First-principles data

## orthorhombic YZn$_3$As$_3$ (Ama2, orthorhombic)
HSE results
calculated electronic band gap: 0.8 eV

## orthorhombic Y$_2$RhP (Amm2, orthorhombic)
r²SCAN results
average Y Bader charge: 1.68 e
average Rh Bader charge: -1.65 e
average P Bader charge: -1.70 e

## Bi2Te (I41/amd)
r2SCAN+rVV10 results
electric field gradient V$_{zz}$ at Bi: 54.3 ×10²¹ V/m²
bismuth electric field gradient (EFG) asymmetry parameter: 0.20
magnitude of e²qQ/h at the Bi site: 554 MHz
frequency of the uppermost Bi NQR line: 92.1 MHz
electric field gradient V$_{zz}$ at Te: 17.3 ×10²¹ V/m²
tellurium electric field gradient (EFG) asymmetry parameter: 0.00

## orthorhombic VB$_4$O$_7$ (Cmcm, orthorhombic)
r2SCAN+U results
shear modulus G: 131 GPa
Young's modulus: 329 GPa
Poisson ratio: 0.25
theoretical density: 3.68 g cm⁻³
inverse volume compressibility: 214 GPa
elastic anisotropy index Aᵁ: 0.36

## hexagonal ZrSb (P6$_3$/mmc, hexagonal)
r2SCAN+rVV10 results
nearest-neighbour bond length d(Zr–Sb): 2.86 Å

## tetragonal TiCuAg (P4/nmm, tetragonal)
r²SCAN results
real part of the dielectric constant at a wavelength of 633 nm: -13
imaginary part of the dielectric function at 633 nm: 28

## Cs3Cu8Se6 (C2/m)
r²SCAN results
elastic modulus c$_{11}$: 65.3 GPa
elastic modulus c$_{12}$: 26.3 GPa
elastic modulus c$_{13}$: 20.0 GPa
elastic modulus c$_{22}$: 78.8 GPa
elastic modulus c$_{23}$: 19.8 GPa
elastic modulus c$_{33}$: 72.6 GPa

## tetragonal ScTa$_2$Ga$_4$ (I4/mmm, tetragonal)
r²SCAN results
NN Ga–Ga separation: 2.62 Å
NN Ta–Ta separation: 2.75 Å
nearest-neighbour bond length d(Sc–Ga): 2.81 Å

## cubic CoSbSe (P2$_1$3, cubic)
r2SCAN shifted to the HSE06 gap results
refractive index extrapolated to infinite wavelength: 4.36
high-frequency dielectric constant ε$_∞$: 19.0
n at 589 nm: 5.87
photon energy hν at the 1 per micron onset of direct absorption: 1.36 eV
calculated blueshift of the absorption onset from the bandgap: 0.13 eV
photon energy hν at the 10 per micron onset of direct absorption: 1.73 eV

## triclinic Ba$_4$ZnPu$_3$O$_{12}$ (P$\bar{1}$, triclinic)
r2SCAN+U results
magnetic polarization J: 0.15 T

## orthorhombic TiNi$_2$Au (Pmmn, orthorhombic)
r²SCAN results
worst-axis resistivity scaling figure of merit ρ$_0$ × λ: 21.7 ×10⁻¹⁶ Ω m²

## MnIr4Ga3 (I4/mmm)
r²SCAN results
bulk modulus: 241 GPa

## tetragonal Co$_4$Cu (I4/m, tetragonal)
r²SCAN results
average Co Bader charge: 0.04 e
average Cu Bader charge: -0.14 e

## orthorhombic NaBi$_3$O$_4$Br$_2$ (Amm2, orthorhombic)
r2SCAN shifted to the HSE06 gap results
photon energy hν at the 1 per micron onset of direct absorption: 4.04 eV
calculated blueshift of the absorption onset from the bandgap: 0.84 eV
photon energy hν at the 10 per micron onset of direct absorption: 4.38 eV
direct-transition absorption coefficient α(589 nm): 0.00 per μm
ideal solar cell efficiency η (thickness L = 0.5 μm, direct absorption): 0.0 %

## rhombohedral ZnTiF$_6$·6H$_2$O (R$\bar{3}$, rhombohedral)
HSE results
calculated lowest direct bandgap: 5.36 eV
calculated energy gap including spin-orbit interaction: 5.35 eV

## Sc11Zn4In9 (Cmmm)
r²SCAN results
nearest-neighbour bond length d(Sc–Zn): 2.79 Å
nearest-neighbour bond length d(Zn–In): 2.90 Å
nearest-neighbour bond length d(Sc–In): 3.03 Å

## orthorhombic Mg$_5$TiAu$_6$ (Immm, orthorhombic)
r²SCAN results
elastic modulus c$_{11}$: 165 GPa
elastic modulus c$_{12}$: 81.7 GPa
elastic modulus c$_{13}$: 46.8 GPa
elastic modulus c$_{22}$: 121 GPa
elastic modulus c$_{23}$: 83.3 GPa
elastic modulus c$_{33}$: 160 GPa

## monoclinic ThV$_2$O$_6$ (C2/m, monoclinic)
r2SCAN+U results
magnetic polarization J: 0.21 T

## orthorhombic ZrAgInGa (Pmmm, orthorhombic)
r²SCAN results
electric field gradient V$_{zz}$ at Zr: -2.30 ×10²¹ V/m²
zirconium electric field gradient (EFG) asymmetry parameter: 0.85
magnitude of e²qQ/h at the Zr site: 9.79 MHz
frequency of the uppermost Zr NQR line: 2.65 MHz
electric field gradient V$_{zz}$ at Ag: 5.83 ×10²¹ V/m²
silver electric field gradient (EFG) asymmetry parameter: 0.06

## CsI3 (Pnma)
r2SCAN + SOC results
valence-band spin-splitting energy: 0.00 meV
linear-in-k valence-band spin-splitting parameter: 0.00 eV Å
SOC-induced conduction-band spin splitting: 0.00 meV
spin-splitting coefficient α$_{CB}$: 0.00 eV Å

## monoclinic Y$_6$CTe$_5$ (C2/m, monoclinic)
r2SCAN+rVV10 results
Bader volume averaged over Y sites: 16.8 Å^3
Bader volume averaged over C sites: 23.6 Å^3
Bader volume averaged over Te sites: 39.8 Å^3

## tetragonal HfPt$_6$Zn (P4/mmm, tetragonal)
r²SCAN results
worst-axis resistivity scaling figure of merit ρ$_0$ × λ: 12.7 ×10⁻¹⁶ Ω m²

## tetragonal Sr$_2$Pt$_4$InSn$_3$ (P$\bar{4}$m2, tetragonal)
r²SCAN results
Bader volume averaged over Sr sites: 19.2 Å^3
Bader volume averaged over Pt sites: 27.5 Å^3
Bader volume averaged over In sites: 20.1 Å^3
Bader volume averaged over Sn sites: 21.2 Å^3

## monoclinic La$_2$Ru$_2$CP$_2$ (C2/m, monoclinic)
r²SCAN results
interband contribution to ε$_2$ at 0.5 eV: 26
interband contribution to ε$_2$ at 0.75 eV: 24
interband contribution to ε$_2$ at 1 eV: 24
interband contribution to ε$_2$ at 1.25 eV: 25
interband contribution to ε$_2$ at 1.5 eV: 23
interband contribution to ε$_2$ at 2 eV: 18